{"compound": "Ba2SrIn2O6", "space_group": "C2/m", "system": "(010) face", "method": "r2SCAN", "specific surface energy [J m⁻²]": 0.77}